Calculated properties

We ran r2SCAN+rVV10 on a C atom (in CO; bonded to O, and to C and Si of the surface) of reacted CO (turned into C2H3O (with CH3 from the slab, on Si)) on amorphous SiO2 with 2.1 OSiMe3 and 2.1 OH per nm² (coverage 0.69 per nm²) (remark: one small patch, and a learned potential made the glass; the surface is metastable, as it has a lower form; other products may be lower) and found that its bond length C-O is 1.22 Å, its bond length C-C (to the surface) is 1.50 Å, its bond length C-Si (to the surface) is 1.92 Å and its height above the adsorbate-free surface's top heavy atom is -0.3 Å.
When a C atom (bonded to O and W; one of 6 alike) of intact adsorbed W(CO)6 on fluorinated (-111) surface of monoclinic HfO2 with 18.3 F atoms per nm² (0.76 nm⁻² coverage) is calculated with r2SCAN+rVV10 (remark: the surface is metastable, as it has a lower form; a bond of the surface opens), the bond length C-O is 1.14 Å, the bond length C-W is 2.06 Å and the height above the adsorbate-free surface's top heavy atom is 1.8 Å.
We ran r2SCAN on C replacing O paired with La replacing Hf (C_O–La_Hf) in HfZrO4 in Pc (polar o-phase, alternating Hf/Zr (001) layers, q = -1, 4-coordinate O site, defect point group C1) and found that its bond length C-O (at the defect) is 1.552 Å and its net spin moment is 0 μB.
We ran r2SCAN+rVV10 on a C atom (bonded to O and Co; one of 5 alike) of intact adsorbed dicobalt hexacarbonyl tert-butylacetylene on ZrO2(-111) (monoclinic, clean surface) (0.75 nm⁻² coverage) (remark: at best metastable, as a reacted form is lower) and found that its bond length C-O is 1.14 Å, its bond length C-Co is 1.76 Å and its height above the adsorbate-free surface's top heavy atom is 4.2 Å.
We ran r2SCAN+rVV10 on a C atom (bonded to O and 3 C; one of 4 alike) of intact adsorbed Hf(OtBu)4 on clean Ru(0001) (0.63 nm⁻² coverage) and found that its bond length C-O is 1.44 Å, its shortest bond length C-C is 1.52 Å, its longest bond length C-C is 1.53 Å and its height above the adsorbate-free surface's top heavy atom is 3.2 Å.
When C replacing O paired with Zn replacing Ga (C_O–Zn_Ga) in β-Ga2O3 (q = 0, 3-coordinate O and 4-coordinate Ga sites, point group C1) is calculated with PBEsol at r2SCAN's lattice, the bond length C-O (at the defect) is 1.460 Å.